First-principles data

Crystal & Space group & System & Method & Remark & Result \\
\hline
intermetallic Ta₂AuZn & P4/mmm & - & r2SCAN & - & resistivity times mean free path, ρλ (in the basal plane) 7.423 10⁻¹⁶ Ω m²; resistivity times mean free path, ρλ (along c) 21.91 10⁻¹⁶ Ω m² \\
intermetallic Pt₂Rh & I4/mmm & - & r2SCAN & - & resistivity times mean free path, ρλ (in the basal plane) 3.429 10⁻¹⁶ Ω m²; resistivity times mean free path, ρλ (along c) 3.853 10⁻¹⁶ Ω m² \\
intermetallic SrPdMg & P-6m2 & constrained to the SrPdIn lattice & PBEsol & - & resistivity times mean free path, ρλ (in the basal plane) 14.69 10⁻¹⁶ Ω m²; resistivity times mean free path, ρλ (along c) 23.24 10⁻¹⁶ Ω m² \\
barium strontium platinum arsenide BaSrPt₂As₂ & P-3m1 & - & PBEsol & - & resistivity times mean free path, ρλ (in the basal plane) 10.50 10⁻¹⁶ Ω m²; resistivity times mean free path, ρλ (along c) 53.91 10⁻¹⁶ Ω m²; Poisson's ratio (Hill average) 0.316; longitudinal speed of sound in a polycrystal 3.739 km/s; transverse speed of sound in a polycrystal 1.941 km/s; elastic Debye temperature 223.7 K \\
intermetallic SrPtZn₂ & R-3m & constrained to the SrPtAl₂ lattice & PBEsol & - & resistivity times mean free path, ρλ (in the basal plane) 10.70 10⁻¹⁶ Ω m²; resistivity times mean free path, ρλ (along c) 48.15 10⁻¹⁶ Ω m² \\
lanthanum platinum silicide LaPt₂Si & R-3m & - & r2SCAN & - & resistivity times mean free path, ρλ (in the basal plane) 10.55 10⁻¹⁶ Ω m²; resistivity times mean free path, ρλ (along c) 30.21 10⁻¹⁶ Ω m² \\
yttrium lanthanum gallium nitride Y₂LaGaN & P4/mmm & - & PBEsol & - & resistivity times mean free path, ρλ (in the basal plane) 22.57 10⁻¹⁶ Ω m²; resistivity times mean free path, ρλ (along c) 21.13 10⁻¹⁶ Ω m²; Poisson's ratio (Hill average) 0.229; longitudinal speed of sound in a polycrystal 5.209 km/s; transverse speed of sound in a polycrystal 3.088 km/s; elastic Debye temperature 362.0 K \\
calcium zinc silicide CaZnSi & P4/nmm & - & PBEsol & - & resistivity times mean free path, ρλ (in the basal plane) 30.49 10⁻¹⁶ Ω m²; resistivity times mean free path, ρλ (along c) 73.14 10⁻¹⁶ Ω m²; Poisson's ratio (Hill average) 0.224; longitudinal speed of sound in a polycrystal 5.581 km/s; transverse speed of sound in a polycrystal 3.328 km/s; elastic Debye temperature 405.2 K \\
scandium zinc antimonide ScZn₂Sb & I4/mmm & - & PBEsol & - & resistivity times mean free path, ρλ (in the basal plane) 11.01 10⁻¹⁶ Ω m²; resistivity times mean free path, ρλ (along c) 7.790 10⁻¹⁶ Ω m² \\
calcium gold silicide CaAu₂Si & R-3m & constrained to the CaCu₂Si lattice & PBEsol & - & resistivity times mean free path, ρλ (in the basal plane) 7.170 10⁻¹⁶ Ω m²; resistivity times mean free path, ρλ (along c) 30.75 10⁻¹⁶ Ω m² \\
intermetallic TaWMo₄ & P-3m1 & - & PBEsol & - & resistivity times mean free path, ρλ (in the basal plane) 8.025 10⁻¹⁶ Ω m²; resistivity times mean free path, ρλ (along c) 7.068 10⁻¹⁶ Ω m²; Poisson's ratio (Hill average) 0.303; longitudinal speed of sound in a polycrystal 5.800 km/s; transverse speed of sound in a polycrystal 3.082 km/s; elastic Debye temperature 409.4 K \\
intermetallic ZrAgSn & P6₃mc & - & PBEsol & - & resistivity times mean free path, ρλ (in the basal plane) 62.52 10⁻¹⁶ Ω m²; resistivity times mean free path, ρλ (along c) 12.62 10⁻¹⁶ Ω m²; Poisson's ratio (Hill average) 0.292; longitudinal speed of sound in a polycrystal 4.582 km/s; transverse speed of sound in a polycrystal 2.484 km/s; elastic Debye temperature 303.5 K \\
intermetallic SrCa₃Cu₂ & P4mm & - & PBEsol & - & resistivity times mean free path, ρλ (in the basal plane) 14.40 10⁻¹⁶ Ω m²; resistivity times mean free path, ρλ (along c) 15.24 10⁻¹⁶ Ω m²; Poisson's ratio (Hill average) 0.257; longitudinal speed of sound in a polycrystal 3.848 km/s; transverse speed of sound in a polycrystal 2.200 km/s; elastic Debye temperature 238.0 K \\
BaSr2Mg & P4mm & on the lattice of BaSr2Zn & PBEsol & - & resistivity times mean free path, ρλ (in the basal plane) 23.20 10⁻¹⁶ Ω m²; resistivity times mean free path, ρλ (along c) 34.56 10⁻¹⁶ Ω m² \\
zirconium indium silicide ZrIn₂Si & I4/mmm & - & r2SCAN & - & resistivity times mean free path, ρλ (in the basal plane) 12.71 10⁻¹⁶ Ω m²; resistivity times mean free path, ρλ (along c) 10.05 10⁻¹⁶ Ω m² \\
lanthanum zinc silicide LaZnSi & P-6m2 & - & PBEsol & - & resistivity times mean free path, ρλ (in the basal plane) 14.65 10⁻¹⁶ Ω m²; resistivity times mean free path, ρλ (along c) 17.99 10⁻¹⁶ Ω m² \\
intermetallic Y₂Ga & I4/mcm & - & PBEsol & - & resistivity times mean free path, ρλ (in the basal plane) 16.18 10⁻¹⁶ Ω m²; resistivity times mean free path, ρλ (along c) 12.18 10⁻¹⁶ Ω m²; Poisson's ratio (Hill average) 0.371 \\
AuAg2Zn & I-4m2 & on the lattice of AuCu2Zn & PBEsol & - & resistivity times mean free path, ρλ (in the basal plane) 8.155 10⁻¹⁶ Ω m²; resistivity times mean free path, ρλ (along c) 6.915 10⁻¹⁶ Ω m² \\
Ba2AgSi & R3m & - & r2SCAN & - & resistivity times mean free path, ρλ (in the basal plane) 32.95 10⁻¹⁶ Ω m²; resistivity times mean free path, ρλ (along c) 194.2 10⁻¹⁶ Ω m² \\
ZrPd2Au & I4/mmm & - & r2SCAN & - & resistivity times mean free path, ρλ (in the basal plane) 15.17 10⁻¹⁶ Ω m²; resistivity times mean free path, ρλ (along c) 16.66 10⁻¹⁶ Ω m² \\
fcc Ir & Fm-3m & -1.5% uniaxial strain along [111] & PBEsol & - & resistivity times mean free path, ρλ (in the basal plane) 3.638 10⁻¹⁶ Ω m²; resistivity times mean free path, ρλ (along c) 3.808 10⁻¹⁶ Ω m²; energy relative to the unstrained cell 6.635 meV/atom; uniaxial stress, positive in tension -10.34 GPa \\
HfIrAg2 & P4/mmm & - & r2SCAN & - & resistivity times mean free path, ρλ (in the basal plane) 10.05 10⁻¹⁶ Ω m²; resistivity times mean free path, ρλ (along c) 13.15 10⁻¹⁶ Ω m² \\
intermetallic InSn₂ & I4/mmm & - & PBEsol & doubtful: it relaxed to a cell whose proportions differ from the given one's by over 8% & resistivity times mean free path, ρλ (in the basal plane) 7.442 10⁻¹⁶ Ω m²; resistivity times mean free path, ρλ (along c) 8.836 10⁻¹⁶ Ω m² \\
RhIr2 & I4/mmm & - & r2SCAN & - & resistivity times mean free path, ρλ (in the basal plane) 3.921 10⁻¹⁶ Ω m²; resistivity times mean free path, ρλ (along c) 4.823 10⁻¹⁶ Ω m² \\
ZrWMo & I4mm & - & r2SCAN & - & resistivity times mean free path, ρλ (in the basal plane) 7.304 10⁻¹⁶ Ω m²; resistivity times mean free path, ρλ (along c) 16.04 10⁻¹⁶ Ω m² \\
titanium niobium tungsten nitride Ti₂NbWN₂ & P4mm & - & PBEsol & - & resistivity times mean free path, ρλ (in the basal plane) 6.273 10⁻¹⁶ Ω m²; resistivity times mean free path, ρλ (along c) 39.27 10⁻¹⁶ Ω m²; Poisson's ratio (Hill average) 0.295; longitudinal speed of sound in a polycrystal 6.434 km/s; transverse speed of sound in a polycrystal 3.470 km/s; elastic Debye temperature 502.8 K \\
Au & Fm-3m & +1.5% uniaxial strain along [111], other dimensions held & r2SCAN & - & resistivity times mean free path, ρλ (in the basal plane) 8.510 10⁻¹⁶ Ω m²; resistivity times mean free path, ρλ (along c) 8.584 10⁻¹⁶ Ω m²; energy relative to the unstrained cell 1.451 meV/atom; uniaxial stress, positive in tension 2.112 GPa \\
intermetallic BaMg₂Au & R3m & - & r2SCAN & - & resistivity times mean free path, ρλ (in the basal plane) 14.50 10⁻¹⁶ Ω m²; resistivity times mean free path, ρλ (along c) 24.61 10⁻¹⁶ Ω m² \\
intermetallic Ti₃In & I4/mmm & - & SOGGA & - & resistivity times mean free path, ρλ (in the basal plane) 11.06 10⁻¹⁶ Ω m² \\
intermetallic RuIrCu & P4/nmm & - & PBEsol & - & resistivity times mean free path, ρλ (in the basal plane) 5.745 10⁻¹⁶ Ω m²; resistivity times mean free path, ρλ (along c) 12.02 10⁻¹⁶ Ω m²; Poisson's ratio (Hill average) 0.268; longitudinal speed of sound in a polycrystal 5.572 km/s; transverse speed of sound in a polycrystal 3.139 km/s; elastic Debye temperature 442.1 K \\
SrAu2ZnGa & I-4m2 & - & PBEsol & - & resistivity times mean free path, ρλ (in the basal plane) 9.384 10⁻¹⁶ Ω m²; resistivity times mean free path, ρλ (along c) 25.76 10⁻¹⁶ Ω m²; Poisson's ratio (Hill average) 0.402; longitudinal speed of sound in a polycrystal 3.180 km/s; transverse speed of sound in a polycrystal 1.285 km/s; elastic Debye temperature 156.9 K \\
YTe & P4/nmm & - & PBEsol & - & resistivity times mean free path, ρλ (in the basal plane) 15.02 10⁻¹⁶ Ω m²; resistivity times mean free path, ρλ (along c) 29.96 10⁻¹⁶ Ω m² \\